DFT results

1. NiAl(110) slab, initially bare, with F surface coverage of 17.3 atoms per square nanometre, removal of one surface atom as NiF2(g), A = 0.92 nm² per surface cell: r2SCAN+rVV10 (remark: not checked against measurements; a rebuilt layer, which a real surface needn't reach; an upper bound) ΔE_removal at the most favorable site found, with any ligands drawn from the surface 7.53 eV
2. GaN(101̄0), bare before modification, with each of 4.1 N per nm² replaced by 3 Br, removal of one surface atom as GaBr3(g), A = 0.99 nm² per surface cell: HSE06//r2SCAN+rVV10 (remark: not checked against measurements; a rebuilt layer, which a real surface needn't reach; an upper bound) ΔE_removal at the most favorable site found, with any ligands drawn from the surface 0.37 eV
3. rearranged configuration of a-SiO₂ with surface OH after HF adsorption at 1.4 molecules/nm², removal of one surface atom as H2O(g), A = 1.45 nm² per surface cell: RPBE//r2SCAN+rVV10 (remark: not checked against measurements; a rebuilt layer, which a real surface needn't reach; an upper bound; one patch of a glass that a learned potential made) ΔE_removal at the most favorable site found, with any ligands drawn from the surface 0.34 eV
4. (0001̄) face of 4H-SiC with one H on each top C atom, after adsorbing 12.2 O atoms per nm², removal of one surface atom as SiO(g), A = 0.98 nm² per surface cell: r2SCAN+rVV10 (remark: not checked against measurements; a rebuilt layer, which a real surface needn't reach; an upper bound; on the hexagonally stacked one of this polytype's two terraces) ΔE_removal at the most favorable site found, with any ligands drawn from the surface 11.42 eV
5. HBr-modified α-Al₂O₃(11̄02) (8.2 molecules/nm² adsorbed on the bare surface), removal of one surface atom as H2O(g), A = 1.22 nm² per surface cell: r2SCAN+rVV10 (remark: not checked against measurements; a rebuilt layer, which a real surface needn't reach; an upper bound) ΔE_removal at the most favorable site found, with any ligands drawn from the surface 2.17 eV
6. SrTiO₃(001) (tetragonal, SrO-terminated), starting from the bare surface, with 5.0 O per square nanometre exchanged for 2 Br apiece, removal of one surface atom as TiBr4(g), A = 1.21 nm² per surface cell: r2SCAN+rVV10 (remark: not checked against measurements; a rebuilt layer, which a real surface needn't reach; an upper bound) ΔE_removal at the most favorable site found, with any ligands drawn from the surface 7.26 eV
7. initially bare Si-Co-Si-trilayer-terminated CoSi₂(111) after adsorption of 8.2 Br per nm², removal of one surface atom as SiBr4(g), A = 1.10 nm² per surface cell: RPBE//r2SCAN+rVV10 (remark: not checked against measurements; an upper bound) ΔE_removal at the most favorable site found, with any ligands drawn from the surface 1.04 eV
8. initially bare rutile SnO2(110), after adsorbing 6.2 H per nm², removal of one surface atom as H2O(g), 1.29 nm² cell: HSE06//r2SCAN+rVV10 (remark: not checked against measurements; a rebuilt layer, which a real surface needn't reach; an upper bound; electrons probably enter the slab's conduction band, so it's sensitive to the cell and method; sensitive to the slab's thickness) ΔE_removal at the most favorable site found, with any ligands drawn from the surface 0.52 eV
9. Ge(110) whose top Ge atoms each carry one H, after 4.4 O per nm² have adsorbed, removal of one surface atom as Ge(g), A = 1.36 nm² per surface cell: rev-vdW-DF2//r2SCAN+rVV10 (remark: not checked against measurements; an upper bound) ΔE_removal at the most favorable site found, with any ligands drawn from the surface 6.15 eV
10. initially bare GaAs(110), after adsorbing 3.0 Br per nm², removal of one surface atom as GaBr3(g), 1.35 nm² cell: r2SCAN+rVV10 (remark: not checked against measurements; a rebuilt layer, which a real surface needn't reach; an upper bound) ΔE_removal at the most favorable site found, with any ligands drawn from the surface 4.50 eV
11. hydroxylated m-ZrO₂ (001) surface, bridging OH density 7.5 nm⁻², following replacement of 7.5 OH nm⁻² by Cl, removal of one surface atom as ZrCl4(g), A = 1.07 nm² per surface cell: HSE06//r2SCAN+rVV10 (remark: not checked against measurements; an upper bound) ΔE_removal at the most favorable site found, with any ligands drawn from the surface 1.21 eV
12. Br adsorbed on clean Ag(111), coverage 10.4 nm⁻², removal of one surface atom as AgBr(g), A = 0.86 nm² per surface cell: rev-vdW-DF2//r2SCAN+rVV10 (remark: not checked against measurements; a rebuilt layer, which a real surface needn't reach; an upper bound) ΔE_removal at the most favorable site found, with any ligands drawn from the surface 1.80 eV
13. hydroxylated hexagonal La₂O₃(0001) (rearranged, surface OH) with 5.0 HCl/nm² adsorbed, removal of one surface atom as H2O(g), A = 1.20 nm² per surface cell: r2SCAN+rVV10 (remark: not checked against measurements; a rebuilt layer, which a real surface needn't reach; an upper bound) ΔE_removal at the most favorable site found, with any ligands drawn from the surface 1.88 eV
14. F adsorbed on clean Pd(111), coverage 15.3 nm⁻², removal of one surface atom as PdF2(g), A = 0.79 nm² per surface cell: r2SCAN+rVV10 (remark: not checked against measurements; a rebuilt layer, which a real surface needn't reach; an upper bound; its electronic state is in doubt; r2SCAN+rVV10's magnetism here may be an artefact) ΔE_removal at the most favorable site found, with any ligands drawn from the surface 3.65 eV
15. surface formed by adsorbing 14.2 O per nm² on clean NiSi(010) (Miller indices in the Pnma cell whose shortest axis is b), removal of one surface atom as Ni(g), A = 1.13 nm² per surface cell: r2SCAN+rVV10 (remark: not checked against measurements; a rebuilt layer, which a real surface needn't reach; an upper bound; the starting surface has a lower form) ΔE_removal at the most favorable site found, with any ligands drawn from the surface 5.71 eV
16. initially clean Si(111)-(2×2) adatom–rest-atom surface after adsorption of 5.2 Cl atoms per nm², removal of one surface atom as SiCl(g), A = 1.53 nm² per surface cell: HSE06//r2SCAN+rVV10 (remark: not checked against measurements; a rebuilt layer, which a real surface needn't reach; an upper bound) ΔE_removal at the most favorable site found, with any ligands drawn from the surface 3.74 eV